DFT results

crystal  space group  system  theory  remark  result  lab value
cubic NiReAs  F-43m  on the lattice of ReNiSb  rSCAN  -  DOS within ~0.2 eV of EF 0.580 states/eV per atom; mean carrier speed at the Fermi energy 4.614 10⁵ m/s; spin polarisation in the vicinity of the Fermi level -9.04 %; largest atomic spin magnetic moment 2.397 μ_B  -
tetragonal WMoO5  I4mm  at 5 GPa  rev-vdW-DF2  -  DOS within ~0.2 eV of EF 0.420 states/eV per atom  -
rhombohedral AgHP2O6  R32  -  PBE+D3(BJ)  doubtful  DOS within ~0.2 eV of EF 0.118 states/eV per atom  -
cubic Sc3BPb  Pm-3m  -  PBE  -  DOS within ~0.2 eV of EF 0.275 states/eV per atom  -
Pt2ZnCoO4  P2/m  -  PBE  -  DOS within ~0.2 eV of EF 0.603 states/eV per atom  -
cubic Si (silicon)  Pm-3m  -  PBEsol  -  DOS within ~0.2 eV of EF 0.425 states/eV per atom  -
monoclinic NiPdSi2  P2_1/m  -0.5% biaxial strain in the (001) plane  WC  -  DOS within ~0.2 eV of EF 0.331 states/eV per atom  -
monoclinic AlCo2CuO4  C2/m  -  PBE  -  DOS within ~0.2 eV of EF 0.334 states/eV per atom  -
PdTe2  P-3m1  at 3 GPa  LDA  -  DOS within ~0.2 eV of EF 0.484 states/eV per atom  -
orthorhombic Ti2Hf3N5  Immm  -  MS2  -  DOS within ~0.2 eV of EF 0.381 states/eV per atom  -
Si7C  Amm2  -3.6% biaxial strain in the (001) plane, other dimensions held  PBE  -  DOS within ~0.2 eV of EF 0.113 states/eV per atom; strain energy per atom 35.20 meV per atom; average in-plane stress (σxx + σyy)/2 (tensile > 0) -9.360 GPa  -
ε-tricobalt nitride  -  -  r2SCAN+rVV10  -  DOS within ~0.2 eV of EF 0.947 states/eV per atom; spin polarisation in the vicinity of the Fermi level -73.68 %; largest atomic spin magnetic moment 1.327 μ_B  -
trigonal Ga3PAsSb  P3m1  -  revTPSS  doubtful  DOS within ~0.2 eV of EF 0.024 states/eV per atom  -
β-cobalt aluminide  -  -  LDA  -  DOS within ~0.2 eV of EF 0.395 states/eV per atom; mean carrier speed at the Fermi energy 3.234 10⁵ m/s; Voigt–Reuss–Hill shear modulus 126.7 GPa; E_Hill 315.8 GPa  Young's modulus = 294 GPa (B2)
monoclinic NbAlSb2Cl2  P2/m  -  rev-vdW-DF2  -  DOS within ~0.2 eV of EF 0.640 states/eV per atom  -
tetragonal NbO2 (niobium dioxide)  I4_1/amd  -1% biaxial strain in the (001) plane  RPBE  -  DOS within ~0.2 eV of EF 0.249 states/eV per atom; strain energy per atom 4.566 meV per atom; average in-plane stress (σxx + σyy)/2 (tensile > 0) -6.705 GPa  -